Simulation summary

## tetragonal Ti4CoAg8Al3 [P4/mmm], at 8 GPa
HSE06 results
DOS within ~0.4 eV of E_F: 0.376 states/eV per atom
spin polarization P close to the Fermi level: 8.48 %
largest local magnetic moment (spin contribution): 2.024 μ_B